Simulation summary

Q: What does PET-OMAD-S (machine-learned potential) give for AuCuCd2Pb2 (F222) (uniaxial strain ∥ [001]: +3%, transverse dimensions constant)?
A: The elastic strain energy is 3.552 meV per atom and the uniaxial stress (+ tensile, − compressive) is 1.725 GPa.

Task: estimate the GFN1-xTB (tight binding) result for wurtzite BeTe (P63mc).
Answer: polycrystalline shear modulus in the Voigt-Reuss-Hill approximation 59.06 GPa, Young's modulus E in the Hill approximation 144.8 GPa, second-order elastic constant C11 172.7 GPa, second-order elastic constant C12 53.41 GPa, second-order elastic constant C13 35.13 GPa and second-order elastic constant C33 201.5 GPa